Calculated properties

Within ωB97M-V//ωB97X-D3(BJ), gaseous AlClI⁺ (cation of: chloroiodoaluminium) is found to have a ground-state spin multiplicity of 1. hexagonal GaN (P63mc) with Ge substituting for 6.25% of the Ga atoms (2.7×10²¹ cm⁻³) (periodic charge-neutral doping, pristine r2SCAN lattice constants, SOC not included) was studied in TASK on r2SCAN geometries (remark: the same calculation in HSE06 missed its lab check), where its computed change in the band gap on doping (between the host-like band edges) equals -0.244 eV. Within harmonic transition-state theory on optB88-vdW//rev-vdW-DF2, the reaction Ta(NH3)I2* → Ta(NH2)I2* + H* on N-terminated ε-TaN(10-11) (remark: the same calculation in rev-vdW-DF2 missed its lab check on barriers; the barrier may be too low, as DFT didn't follow the whole path; the barrier may be far too high, as the path may not begin at the reactant's lowest pose) is found to have a log10 of the forward rate constant in s⁻¹ (200 °C) of 1.1, a log10 of the forward rate constant in s⁻¹ (300 °C) of 3.0, a log10 of the forward rate constant in s⁻¹ (400 °C) of 4.3 and a log10 of the backward rate constant in s⁻¹ (300 °C, per site at unit coverages) of -6.9. BCl3 adsorbed on hydroxylated m-HfO2(001), 7.6 bridging OH nm⁻² (molecular adsorption, coverage 0.95 nm⁻²) was studied in HSE06-D3//r2SCAN+rVV10 (remark: not checked against measurements), where its adsorption energy (negative if bound) equals -2.18 eV. the gas-phase dissociative electron attachment e⁻ + OsO3F → OsO2F + O⁻ was studied in PBE0-D3(BJ)//ωB97X-D3(BJ) (remark: not checked against measurements), where its thermochemical threshold energy at 0 K equals 2.46 eV. Within PBE0-D3(BJ), gaseous Cu(hfac)(CO) (hfac: hexafluoroacetylacetonato) is found to have a dipole moment of 2.34 D, a HOMO energy of -7.76 eV, a computed HOMO-LUMO gap of 5.15 eV, a zero-point energy of 197.7 kJ/mol, a standard entropy at 298 K of 524 J/(mol K) and a harmonic wavenumber of the strongest infrared band of 2222 cm-1. Within HSE06 on r2SCAN geometries, an O atom (bonded to 2 Ga and 1 Zn; 3.94 Å from the defect) at an O vacancy (charge 0; the missing O was bonded to 3 In; nearest metals In at 1.7 Å, In at 1.9 Å, In at 2.0 Å, Zn at 3.1 Å and Zn at 3.4 Å) in low-density a-InGaZnO4 (ρ = 4.75 g/cm³) (remark: such values missed their lab check; a learned potential made the glass) is found to have a quadrupole coupling C_Q of ¹⁷O of 5.11 MHz. Within PBE0-D3(BJ)/SMD//B3LYP-D4, the aqueous cleavage of the Si-Ge bond of Si(GeH3)3-GeH3 (a cluster model of SiGe) by water (3 further explicit waters, in pure water, an alternative to the lowest path found, associative path) (remark: this method missed its lab check; ωB97M-V's barriers for Ge and SiGe are far above those from measured etch rates) is found to have a Gibbs energy barrier at 25 °C (largest rise from the reactants or any minimum reached first) of 138.1 kJ/mol.